DFT results

[ωB97X-D3(BJ)] the reactant complex of the gas-phase reaction HfCpCl3 + Si(OH)(OSiH3)3 → Hf(OSi(OSiH3)3)Cl3 + CpH, singlet; second reactant: a molecular model of a lone silanol; surface modeled: silica: d(H–C) for the bond formed by the reaction = 3.39 Å, Mayer bond order of the new H–C bond made by the reaction = 0.00
[ωB97X-D3(BJ)] Al(C2H5)3 + HI → Al(C2H5)2I + C2H6 protolysis transition state in the gas phase, along the singlet reaction coordinate: d(H–C) of the forming bond = 1.82 Å, BO_Mayer(H–C) of the forming bond = 0.11
[ωB97X-D3(BJ)] gas-phase reaction Hf(CH3O)3Cp + HOSiH2OSiH2OH → Hf(OSiH2OSiH2OH)(CH3O)3 + CpH, second reactant: a molecular model of a pair of neighbouring silanols; surface modeled: silica: H-C distance (new bond, second product) = 1.11 Å, MBO(H–C) for the new bond in the second product = 0.92
[ωB97X-D3(BJ)] transition state of the gas-phase protolysis CoCp2 + N2H4 → Co(NH2NH)Cp + CpH, doublet PES: d(H–C) of the forming bond = 1.21 Å, BO_Mayer(H–C) of the forming bond = 0.68
[ωB97X-D3(BJ)] initial complex formed between Al(CH3)3 and N2H4 in the gas phase before protolytic cleavage to Al(NH2NH)(CH3)2 and CH4, total electron spin 0: d(H–C) for the bond formed by the reaction = 2.54 Å, Mayer bond order of the new H–C bond made by the reaction = 0.03
[ωB97X-D3(BJ)] intermediate of the gas-phase silylation Rh(CH2CHCHCH2)Cp + SiH4 → Rh(CH2CHCHCH2)(SiH3) + CpH, singlet, whose only reacting bonds are the old Rh-C and the new Rh-Si, off the path: d(H–C) for the bond formed by the reaction = 2.83 Å, Mayer bond order of the new H–C bond made by the reaction = 0.02
[ωB97X-D3(BJ)] the transition state of the gas-phase reaction Al(CH3CH(CH3)O)(CH3)2 + Si(NH2)(OSiH3)3 → Al(NHSi(OSiH3)3)(CH3CH(CH3)O)(CH3) + CH4, singlet path; second reactant: a molecular model of an amino group on oxide; surface modeled: silicon oxynitride: d(H–C) of the forming bond = 1.46 Å, BO_Mayer(H–C) of the forming bond = 0.41
[ωB97X-D3(BJ)] the transition state of the gas-phase protolysis CoCp(CO)2 + HCl → CoCl(CO)2 + CpH, singlet path: d(H–C) of the forming bond = 1.26 Å, BO_Mayer(H–C) of the forming bond = 0.58
[ωB97X-D3(BJ)] transition state of the gas-phase protolysis Ir(EtCp)(cod) + HI → Ir(cod)I + EtCpH, singlet path; EtCpH: 1-ethylcyclopentadiene, cod: 1,5-cyclooctadiene: d(H–C) of the forming bond = 1.18 Å, BO_Mayer(H–C) of the forming bond = 0.70
[ωB97X-D3(BJ)] reactant complex of the gas-phase reaction Al(CH3)3 + cyclo[NHSiH2NHSiH2] → Al(cyclo[NSiH2NHSiH2])(CH3)2 + CH4, singlet; second reactant: a molecular model of a silazane ring of two Si; surface modeled: silicon nitride: d(H–C) for the bond formed by the reaction = 3.14 Å, Mayer bond order of the new H–C bond made by the reaction = 0.00
[ωB97X-D3(BJ)] Ga(C2H5)3 + HCOOH → Ga(C2H5)2(HCOO) + C2H6 protolysis transition state in the gas phase, along the singlet reaction coordinate: d(H–C) of the forming bond = 1.46 Å, BO_Mayer(H–C) of the forming bond = 0.38
[ωB97X-D3(BJ)] product complex of the gas-phase reaction CoCp2 + Si(NH2)4 → Co(NHSi(NH2)3)Cp + CpH, doublet; second reactant: a molecular model of an amino group; surface modeled: silicon nitride: d(H–C) for the bond formed by the reaction = 1.11 Å, Mayer bond order of the new H–C bond made by the reaction = 0.89
[ωB97X-D3(BJ)] gas-phase reaction HfCpCl3 + Si(OH)(NH2)3 → Hf(OSi(NH2)3)Cl3 + CpH, second reactant: a molecular model of a silanol on nitride; surface modeled: silicon nitride: H-C distance (new bond, second product) = 1.11 Å, MBO(H–C) for the new bond in the second product = 0.92
[ωB97X-D3(BJ)] reactant complex of the gas-phase reaction Ru(C2H5)Cp(CO)2 + HOSiH2OSiH2OH → Ru(OSiH2OSiH2OH)Cp(CO)2 + C2H6, singlet; second reactant: a molecular model of a pair of neighbouring silanols; surface modeled: silica: d(H–C) for the bond formed by the reaction = 2.68 Å, Mayer bond order of the new H–C bond made by the reaction = 0.00
[ωB97X-D3(BJ)] transition state of the gas-phase protolysis CoCp(CO)2 + N2H4 → Co(NH2NH)(CO)2 + CpH, along the singlet reaction coordinate: d(H–C) of the forming bond = 1.46 Å, BO_Mayer(H–C) of the forming bond = 0.51
[ωB97X-D3(BJ)] transition state of the gas-phase protolysis Mo(CH2CHCH2)Cp(CO)2 + N2H4 → Mo(CH2CHCH2)(NH2NH)(CO)2 + CpH, along the singlet reaction coordinate: d(H–C) of the forming bond = 1.34 Å, BO_Mayer(H–C) of the forming bond = 0.56